DFT (r2SCAN) predicts that Al8BiAs7 (aluminum bismuth arsenide) [F-43m, #216] has an electronic permittivity by r2SCAN of 8.81.

DFT (r2SCAN) gives GdMn2 [R-3m] a volume of 19.8 Å³/atom.

DFT (r2SCAN) predicts that the (110) surface of Zr5Te4 [I4/m] has a work function of 3.57 eV.

DFT (r2SCAN) gives MnFe3Si8 (manganese iron silicide) [P4/mmm, #123] a density of 4.99 g/cm³, an energy above competing phases of 67 meV/atom, a cohesive energy of 4.75 eV/atom and a states at Fermi level of 0.33 per eV per atom.

DFT (r2SCAN) predicts that GeSiON2 [Cm, #8] has a net magnetic moment of 0.00 μB/atom.

DFT (r2SCAN) gives the (0001) facet of T2-Al2MgC2 a surface energy of 1.36 J/m2.

r²SCAN+DMFT at 600 K with a fixed double counting, paramagnetic predicts that MnCoB (manganese cobalt boride) [Fmmm, #69] has a paramagnet's gap by DMFT of 0.0 eV, a largest instantaneous local moment along one axis by DMFT of 2.14 μB and a paramagnet's largest lasting local moment along one axis by DMFT of 0.93 μB.

r²SCAN+D4 predicts that pentasulfane [C2/c, #15] has a lattice energy of 74.2 kJ/mol.